Calculated properties

DFT (r2SCAN) run on Ta2Pb in I4/mmm, -2.4% biaxial strain in the (110) plane finished: lowest ω_opt(Γ) (< 0 if imaginary) = 117.5 cm⁻¹
DFT (PBEsol) run on Sc3In3AlN7 in R3m finished: lowest ω_opt(Γ) (< 0 if imaginary) = 67.31 cm⁻¹, average electronic part of the relative permittivity = 8.953, average κ_L at 300 K = 6.822 W/(m·K), basal-plane (⊥ c) lattice thermal conductivity at T = 300 K = 7.330 W/(m·K), average lattice thermal conductivity of the isotopically pure crystal at 300 K = 6.826 W/(m·K), direction-averaged n(0) = 2.992
DFT (PBEsol) run on SnGe4C in P3m1 finished: volume = 20.9 Å³ per atom
MACE-MPA-0 (machine-learned potential) run on K2H2Se in C2/c (remark: without LO-TO splitting) finished: highest optical phonon frequency at Γ = 4267 cm⁻¹